First-principles data

With r²SCAN+D4, we obtain for HfSeS2 (Pm) a formation energy of -1.34 eV/atom. Calculations on KTlSe (P4/nmm) with DFT-HSE06 yield a formation energy of -0.75 eV/atom. Calculations on V2S5 (C2/m) with DFT-r2SCAN yield a formation energy of -0.67 eV/atom. Calculations on NaLiMgGeO4 (Pc) with DFT-r2SCAN yield a formation energy of -2.28 eV/atom.